{"compound": "NbPd6Al", "space_group": "P4/mmm", "method": "r²SCAN", "density of states at the Fermi level [per eV per atom]": 0.20}
{"compound": "Au3Pt", "space_group": "#139", "method": "r²SCAN", "density of states at the Fermi level [per eV per atom]": 0.28}
{"compound": "Al2NiFe", "space_group": "#225", "method": "r²SCAN", "density of states at the Fermi level [per eV per atom]": 0.31}
{"compound": "Sn3Mg5Sr", "space_group": "#63", "method": "r²SCAN", "density of states at the Fermi level [per eV per atom]": 0.083}
{"compound": "In5AuLa6", "space_group": "#71", "method": "r²SCAN", "density of states at the Fermi level [per eV per atom]": 0.82}
{"compound": "IrNi", "space_group": "#51", "method": "r²SCAN", "density of states at the Fermi level [per eV per atom]": 1.20}
{"compound": "ReY2B6", "space_group": "#55", "method": "r²SCAN", "density of states at the Fermi level [per eV per atom]": 0.19}
{"compound": "CaCu2Al3", "space_group": "P6/mmm", "method": "r²SCAN", "density of states at the Fermi level [per eV per atom]": 0.25}
{"compound": "Zr2TiNiPd3As4", "space_group": "Pm", "method": "r²SCAN", "density of states at the Fermi level [per eV per atom]": 0.16}
{"compound": "Nb5Si3N", "space_group": "#193", "method": "r²SCAN", "density of states at the Fermi level [per eV per atom]": 0.35}
{"compound": "Zn2CuPt", "space_group": "#59", "method": "r²SCAN", "density of states at the Fermi level [per eV per atom]": 0.31}
{"compound": "Nb5S8", "space_group": "#149", "method": "r²SCAN+rVV10", "density of states at the Fermi level [per eV per atom]": 0.28}
{"compound": "CrMn2B6", "space_group": "Immm", "method": "r²SCAN", "density of states at the Fermi level [per eV per atom]": 0.11}
{"compound": "IrCo2Zr3", "space_group": "#65", "method": "r²SCAN", "density of states at the Fermi level [per eV per atom]": 0.60}
{"compound": "NiY2Se", "space_group": "#63", "method": "r²SCAN", "density of states at the Fermi level [per eV per atom]": 0.76}
{"compound": "ScPd2O4", "space_group": "#88", "method": "r²SCAN", "density of states at the Fermi level [per eV per atom]": 0.15}
{"compound": "Pt3CaSi2", "space_group": "#12", "method": "r²SCAN", "density of states at the Fermi level [per eV per atom]": 0.28}
{"compound": "ZnPdCoZr", "space_group": "#216", "method": "r²SCAN", "density of states at the Fermi level [per eV per atom]": 0.37}
{"compound": "Ti8BaS16", "space_group": "#164", "method": "r²SCAN+rVV10", "density of states at the Fermi level [per eV per atom]": 0.43}
{"compound": "V7Ni", "space_group": "I4/mmm", "method": "r²SCAN", "density of states at the Fermi level [per eV per atom]": 0.85}
{"compound": "Pd2YLiP2", "space_group": "#164", "method": "r²SCAN", "density of states at the Fermi level [per eV per atom]": 0.39}
{"compound": "Ru3Nb2Ca", "space_group": "#123", "method": "r²SCAN", "density of states at the Fermi level [per eV per atom]": 0.32}
{"compound": "Al2In2Mg7", "space_group": "#12", "method": "r²SCAN", "density of states at the Fermi level [per eV per atom]": 0.37}
{"compound": "Mg4SnSb", "space_group": "P4/mmm", "method": "r²SCAN", "density of states at the Fermi level [per eV per atom]": 0.40}
{"compound": "SrPt4Si4", "space_group": "I4/m", "method": "r²SCAN", "density of states at the Fermi level [per eV per atom]": 0.19}
{"compound": "Ta4CrTe4", "space_group": "#55", "method": "r²SCAN+rVV10", "density of states at the Fermi level [per eV per atom]": 0.19}
{"compound": "CeAuSb", "space_group": "P63/mmc", "method": "r²SCAN+rVV10", "density of states at the Fermi level [per eV per atom]": 0.049}
{"compound": "AlW2", "space_group": "#164", "method": "r²SCAN", "density of states at the Fermi level [per eV per atom]": 0.49}
{"compound": "InPt2SrGe", "space_group": "#129", "method": "r²SCAN", "density of states at the Fermi level [per eV per atom]": 0.50}
{"compound": "SrRh2Si2", "space_group": "I4/mmm", "method": "r²SCAN", "density of states at the Fermi level [per eV per atom]": 0.26}
{"compound": "Ga3Zn4AuBa2", "space_group": "#115", "method": "r²SCAN", "density of states at the Fermi level [per eV per atom]": 0.39}
{"compound": "InIrRhSc", "space_group": "#216", "method": "r²SCAN", "density of states at the Fermi level [per eV per atom]": 0.21}